First-principles data

1. N_O with an additional H near the a-SiO2/a-InGaZnO4 interface, model 2, z = 6.4 Å into amorphous InGaZnO4, with z = 0 at interface 1: HISS (remark: one site in one model; a nearby site is lower; a lower state of another sort isn't counted; includes a wider rearrangement of the stack; not checked against measurements) E_bind of H (isolated-atom reference, positive = stable against loss of the atom), same charge +1 with and without the atom 3.44 eV
2. Se on Si's site with added H near the interface of SiO2 on Si(001), 3.7 Å into the Si from interface 1: HISS (remark: one site in one model; not checked against measurements) E_bind of H (isolated-atom reference, positive = stable against loss of the atom), same charge +1 with and without the atom 2.73 eV, E_bind of H (isolated-atom reference, positive = stable against loss of the atom), same charge 0 with and without the atom 2.56 eV, hydrogen binding energy referenced to the free atom for a Fermi level at the silicon valence band edge (positive when bound) 2.22 eV, binding energy referenced to a single H atom in vacuum (Fermi level midway between the Si VBM and CBM, positive for exothermic binding) 2.73 eV, hydrogen binding energy referenced to the free atom for a Fermi level at the silicon conduction band edge (positive when bound) 2.62 eV
3. •Al≡N3 dangling bond with an added H, near the interface of Si3N4 on polar-face Al0.25Ga0.75N, 0.7 Å deep in Al0.25Ga0.75N, measured from interface 1, its cation face (0001) adjoining Si3N4: r2SCAN (remark: one site in one model; a lower structure may be missing; a form with H as a separate proton is probably lower; not checked against measurements) E_bind of H (isolated-atom reference, positive = stable against loss of the atom), same charge 0 with and without the atom 3.65 eV, energy cost of removing the bound H as a free atom with the Fermi energy at the valence band edge E_v of Al0.25Ga0.75N 1.13 eV
4. an O vacancy with added H near the interface of SiO2 on the polar faces of GaN, 5.8 Å into the amorphous SiO2 from interface 1, the Ga face, (0001), of GaN against SiO2: r2SCAN (remark: one site in one model; not checked against measurements) E_bind of H (isolated-atom reference, positive = stable against loss of the atom), same charge 0 with and without the atom 2.29 eV, BE w.r.t. free H atom (positive = bound, E_F at GaN CB edge) 2.90 eV
5. near-interface V_N–H defect in the HfO2/GaN(0001) stack, Ga-face GaN(0001)/HfO2, interface no. 1, 1.5 Å on the GaN side: r2SCAN (remark: one site in one model; the defect moves or rebonds away from this site; includes a wider rearrangement of the stack; its depth differs with its charge; not checked against measurements) BE w.r.t. free H atom (positive = bound, E_F at GaN CB edge) 1.09 eV
6. Ca on Ga's site with added H near the interface of Al2O3 on GaN(0001), Ga-face GaN(0001)/Al2O3, interface no. 1, 3.3 Å on the GaN side: r2SCAN (remark: one site in one model; its depth differs with its charge; not checked against measurements) E_bind of H (isolated-atom reference, positive = stable against loss of the atom), same charge 0 with and without the atom 3.86 eV, energy cost of removing the bound H as a free atom with the Fermi energy at the valence band edge E_v of GaN 3.84 eV, binding energy relative to an isolated H atom with the Fermi level at midgap of GaN (positive = bound) 3.00 eV, BE w.r.t. free H atom (positive = bound, E_F at GaN CB edge) 1.82 eV
7. an O vacancy with added H near the interface of amorphous HfO2 on amorphous SiO2, 5.5 Å into the amorphous SiO2 from interface 1: HISS (remark: one site in one model; the passivant doesn't stay bonded at the defect; its depth differs with its charge; not checked against measurements) binding energy of H relative to a free H atom (positive if bound), Fermi level at the CBM of amorphous HfO2 3.03 eV
8. B on Si's site with added H near the interface of HfO2/SiO2 on Si0.75Ge0.25(001) strained to Si, 0.0 Å into the Si0.75Ge0.25 from interface 1, the upper (001) face of Si0.75Ge0.25 against SiO2: HSE06 (remark: one site in one model; not checked against measurements) E_bind of H (isolated-atom reference, positive = stable against loss of the atom), same charge 0 with and without the atom 3.16 eV, energy cost of removing the bound H as a free atom with the Fermi energy at the valence band edge E_v of Si0.75Ge0.25 3.16 eV, binding energy relative to an isolated H atom with the Fermi level at midgap of Si0.75Ge0.25 (positive = bound) 3.04 eV, BE w.r.t. free H atom (positive = bound, E_F at Si0.75Ge0.25 CB edge) 2.58 eV
9. near-interfacial V_N (H added) in Si2N2O/Si(001), 0.2 angstroms inside the silicon from interface 1: HISS (remark: one site in one model; the defect moves or rebonds away from this site; not checked against measurements) E_bind of H (isolated-atom reference, positive = stable against loss of the atom), same charge +1 with and without the atom 2.03 eV
10. N replacing O, plus added H, near the interface of an amorphous Al2O3 layer on amorphous InGaZnO4, z = 2.7 Å into amorphous InGaZnO4, with z = 0 at interface 2: HISS (remark: one site in one model; includes a wider rearrangement of the stack; the passivant doesn't stay bonded at the defect; an unsure charge correction; its depth differs with its charge; not checked against measurements) E_bind of H (isolated-atom reference, positive = stable against loss of the atom), same charge +2 with and without the atom 3.52 eV
11. C replacing O, plus added H, near the interface of an amorphous HfO2 layer on amorphous InGa3Zn2O8, z = 0.1 Å into amorphous HfO2, with z = 0 at interface 1: r2SCAN (remark: one site in one model; includes a wider rearrangement of the stack; not checked against measurements) E_bind of H (isolated-atom reference, positive = stable against loss of the atom), same charge 0 with and without the atom 3.00 eV
12. F on N's site with added H near the interface of Si3N4 on the polar faces of GaN, Ga-face GaN(0001)/Si3N4, interface no. 1, 3.2 Å on the GaN side: r2SCAN (remark: one site in one model; its depth differs with its charge; not checked against measurements) E_bind of H (isolated-atom reference, positive = stable against loss of the atom), same charge +2 with and without the atom 0.32 eV, energy cost of removing the bound H as a free atom with the Fermi energy at the valence band edge E_v of GaN 2.05 eV
13. Ga vacancy with added H near the interface of Al2O3 on As-terminated In0.5Ga0.5As(001), top interface Al2O3/In0.5Ga0.5As(001) with As termination, no. 1, 5.4 Å on the In0.5Ga0.5As side: HSE06 (remark: one site in one model; the defect moves or rebonds away from this site; not checked against measurements) BE w.r.t. free H atom (positive = bound, E_F at In0.5Ga0.5As CB edge) 2.80 eV
14. W on Ga's site with added H near the interface of amorphous SiO2 on β-Ga2O3(-201), 2.6 Å into the β-Ga2O3 from interface 1: r2SCAN (remark: one site in one model; includes a wider rearrangement of the stack; its depth differs with its charge; not checked against measurements) E_bind of H (isolated-atom reference, positive = stable against loss of the atom), same charge +1 with and without the atom 2.27 eV, binding energy (positive if bound) relative to a free H atom (Fermi level at the CBM of β-Ga2O3) 2.27 eV
15. an O vacancy with added H near the interface of Al2SiO5 on GaN(0001), 0.8 Å into the amorphous Al2SiO5 from interface 1, the Ga face, (0001), of GaN against Al2SiO5: HISS (remark: one site in one model; a lower structure may be missing; the passivant doesn't stay bonded at the defect; not checked against measurements) E_bind of H (isolated-atom reference, positive = stable against loss of the atom), same charge +2 with and without the atom 0.58 eV, energy cost of removing the bound H as a free atom with the Fermi energy at the valence band edge E_v of GaN 5.22 eV, binding energy relative to an isolated H atom with the Fermi level at midgap of GaN (positive = bound) 3.19 eV
16. O dangling bond (back-bonded to two Hf atoms) with added H near the amorphous HfO2/monolayer MoS2 interface, z = 1.4 Å into amorphous HfO2, with z = 0 at interface 2: HISS (remark: one site in one model; a lower structure may be missing; not checked against measurements) E_bind of H (isolated-atom reference, positive = stable against loss of the atom), same charge 0 with and without the atom 5.39 eV, H binding energy vs. the free atom, positive when bound, E_F at the 1L-MoS2 VBM 5.06 eV, binding energy (positive if bound) relative to a free H atom, Fermi level at mid-gap of monolayer MoS2 4.84 eV, E_b (>0 bound, free H atom reference) with E_F at the CBM of ML MoS2 3.77 eV
17. S vacancy plus H close to the interface between amorphous SiO2 and a MoS2 monolayer, 1.5 Å from interface 1 in monolayer MoS2: HSE06+D3(BJ) (remark: one site in one model; a nearby site is lower; a lower state of another sort isn't counted; includes a wider rearrangement of the stack; not checked against measurements) E_bind of H (isolated-atom reference, positive = stable against loss of the atom), same charge -2 with and without the atom 2.51 eV
18. V_O–H complex near the o-Hf0.5Zr0.5O2(100)/a-SiO2 interface, z = 1.9 Å into amorphous SiO2, with z = 0 at interface 1: r2SCAN (remark: one site in one model; not checked against measurements) E_bind of H (isolated-atom reference, positive = stable against loss of the atom), same charge 0 with and without the atom 0.69 eV, binding energy (positive if bound) relative to a free H atom (Fermi level at the CBM of orthorhombic Hf0.5Zr0.5O2) 3.34 eV
19. C on O's site with added H near the interface of amorphous Al2O3 on bixbyite In2O3(001), 0.4 Å into the amorphous Al2O3 from interface 1: r2SCAN (remark: one site in one model; the defect moves or rebonds away from this site; the passivant doesn't stay bonded at the defect; a nearby site is lower; a lower state of another sort isn't counted; includes a wider rearrangement of the stack; an unsure charge correction; its depth differs with its charge; not checked against measurements) hydrogen binding energy relative to the gas-phase atom (Fermi level at the valence-band maximum of In2O3 in the bixbyite structure, positive if favourable) 4.48 eV
20. complex of hydrogen with silicon-site phosphorus close to where Si3N4 meets (001)-oriented Si, 9.3 angstroms inside the silicon from interface 1: r2SCAN (remark: one site in one model; the passivant doesn't stay bonded at the defect; its depth differs with its charge; not checked against measurements) binding energy referenced to a single H atom in vacuum (Fermi level midway between the Si VBM and CBM, positive for exothermic binding) 1.18 eV, hydrogen binding energy referenced to the free atom for a Fermi level at the silicon conduction band edge (positive when bound) 1.56 eV
21. C replacing O, plus added H, near the interface of an amorphous HfO2 layer on amorphous In3GaZn2O8, z = 0.5 Å into amorphous In3GaZn2O8, with z = 0 at interface 1: r2SCAN (remark: one site in one model; the defect moves or rebonds away from this site; the passivant doesn't stay bonded at the defect; not checked against measurements) energy released on binding a free H atom, with the Fermi level at the valence-band maximum of amorphous In3GaZn2O8 3.63 eV, H binding energy with E_F at midgap of a-In3GaZn2O8 (free-atom reference, positive = bound) 3.04 eV, binding energy of H relative to a free H atom (positive if bound), Fermi level at the CBM of amorphous In3GaZn2O8 2.45 eV
22. H-decorated O vacancy near the Al2O3 interface on the In-terminated InAs(001) surface, 0.4 Å into the amorphous Al2O3 from interface 1, the upper cation-terminated (001) face of InAs against Al2O3: r2SCAN (remark: one site in one model; includes a wider rearrangement of the stack; not checked against measurements) E_bind of H (isolated-atom reference, positive = stable against loss of the atom), same charge +1 with and without the atom 3.22 eV
23. near-interface V_O–H defect in the Al2O3/Al0.25Ga0.75N(0001) stack, depth 0.8 Å in a-Al2O3 from interface 1 with the Ga face (0001) of Al0.25Ga0.75N: HSE06 (remark: one site in one model; a nearby site is lower; a lower state of another sort isn't counted; a lower structure may be missing; the passivant doesn't stay bonded at the defect; not checked against measurements) E_bind of H (isolated-atom reference, positive = stable against loss of the atom), same charge +2 with and without the atom 1.67 eV, energy cost of removing the bound H as a free atom with the Fermi energy at the valence band edge E_v of Al0.25Ga0.75N 3.88 eV
24. V_O+H near the SiO2/Si0.5Ge0.5(001) interface, with the Si0.5Ge0.5 strained to Si, 0.3 Å deep in Si0.5Ge0.5, measured from interface 1: HSE06 (remark: one site in one model; not checked against measurements) E_bind of H (isolated-atom reference, positive = stable against loss of the atom), same charge 0 with and without the atom 1.71 eV, energy cost of removing the bound H as a free atom with the Fermi energy at the valence band edge E_v of Si0.5Ge0.5 2.04 eV, binding energy relative to an isolated H atom with the Fermi level at midgap of Si0.5Ge0.5 (positive = bound) 1.71 eV, BE w.r.t. free H atom (positive = bound, E_F at Si0.5Ge0.5 CB edge) 2.05 eV